Calculated properties

Compound; Space group; Case; experiment; Theory; Remark; Result
AgAuI2; P3m1; -; -; PBEsol; -; harmonic average of the effective mass of holes over crystal directions 0.188 m0
W2TeO9; Cmmm; -; -; PBE; doubtful; harmonic average of the effective mass of holes over crystal directions 1.724 m0
Li2TaSbO6; R-3; -; -; WC; -; harmonic average of the effective mass of holes over crystal directions 2.048 m0
AlB₂N₃; P6₃/mmc, hexagonal; external pressure of 3 GPa; -; PBEsol+D3(BJ); -; harmonic average of the effective mass of holes over crystal directions 2.353 m0
In₂Ba₃O₆; I4/mmm, tetragonal; -; -; r2SCAN; -; harmonic average of the effective mass of holes over crystal directions 0.910 m0
mercury titanate; R3̄c, rhombohedral; +2% strain applied along the [11̄00] axis; -; AM05; doubtful; harmonic average of the effective mass of holes over crystal directions 3.848 m0
Ti₂SrPbO₆; P4mm, tetragonal; -; -; LAK; -; harmonic average of the effective mass of holes over crystal directions 1.528 m0
cubic tungstia; -; (001) biaxial strain, ε_∥ = +1%, ε_⊥ = 0; -; PBEsol; doubtful; harmonic average of the effective mass of holes over crystal directions 1.713 m0
Hf₂CaSnO₆; Amm2, orthorhombic; -; -; r2SCAN; -; harmonic average of the effective mass of holes over crystal directions 1.642 m0
Mg2Cd3Hg3S8; P222; on the lattice of Mg2Cd3Hg3Se8; -; r2SCAN; -; harmonic average of the effective mass of holes over crystal directions 0.331 m0
titanium(IV) oxide; P6₂22, hexagonal; -; TiO2 (anatase, I41/amd): hole mass 0.8 m_e (298 K); PBE; doubtful; harmonic average of the effective mass of holes over crystal directions 1.723 m0
MgZn2O3; Cmc21; +3% biaxial strain in the (001) plane, other dimensions held; -; PBEsol; doubtful: the differences between the cells may be largely numerical noise or rounding; harmonic average of the effective mass of holes over crystal directions 0.712 m0
B₃AlN₂P₂; P3m1, trigonal; -; -; PBE; -; harmonic average of the effective mass of holes over crystal directions 0.385 m0
cesium thallium trichloride; Fm3̄m, cubic; -2% biaxial strain parallel to (001); -; r2SCAN; -; "harmonic average of the effective mass of holes over crystal directions 0.555 m0; strain energy E_s 4.985 meV per atom; avg. in-plane stress (+ = tension) -1.074 GPa"
AlLu₄LiSe₈; F4̄3m, cubic; (110) biaxial strain, ε_∥ = +2.4%, ε_⊥ = 0; -; PBE; -; harmonic average of the effective mass of holes over crystal directions 0.386 m0
Ga₃In₃S₂Se₄; Cm, monoclinic; uniaxial strain ∥ [100]: -3%, transverse dimensions constant; -; r²SCAN+D3(BJ); -; "harmonic average of the effective mass of holes over crystal directions 0.285 m0; strain energy E_s 2.750 meV per atom; uniaxial stress (+ tensile, − compressive) -1.070 GPa"